YLu2F3Br6 (C2/m), +1% [001] uniaxial strain / HSE06+D3(BJ) / computed energy gap 4.84 eV
YCu2P2 (P-3m1) / PET-MAD-S 1.6 (machine-learned potential) / V/N 16.9 Å3/atom